Formula; Symmetry; Functional; Shear modulus μ [GPa]; Young's modulus (Y) [GPa]; Poisson coefficient; Crystal density [g/cm³]; Bulk modulus −V(∂P/∂V) [GPa]; Elastic anisotropy index Aᵁ
AgAu6In2; P4_2/mnm; DFT-r2SCAN; 20.6; 58.7; 0.42; 15.4; 126; 1.0
ZrTi2Ni2Pd2As4; Pm; DFT-r2SCAN; 60.5; 159; 0.31; 7.62; 141; 0.17
V6Ge5; Ibam; DFT-r2SCAN; 95.6; 228; 0.19; 7.05; 123; 0.13
K2PaF7; C2/c; DFT-r2SCAN; 14.4; 38.5; 0.34; 4.81; 38.1; 3.6
Ta6NbAl; Pm-3; DFT-r2SCAN; 73.0; 194; 0.33; 14; 192; 0.03
P3TeO9; Cc; DFT-r2SCAN; 15.6; 39.7; 0.27; 3.35; 22.6; 4.0
(H6IO6)(HSO4); P-1; r²SCAN+rVV10; 9.6; 24.0; 0.24; 2.91; 14.7; 2.9
YScCuAl; F-43m; DFT-r2SCAN; 35.5; 92.3; 0.30; 4.53; 77.4; 0.51